Simulation summary

compound, space group, system, method, electronic density of states near the Fermi level (within about 0.2 eV) [states/eV per atom]
monoclinic In2AlF6(010), C2/m, 3.6 Å thin film, LDA, 0.072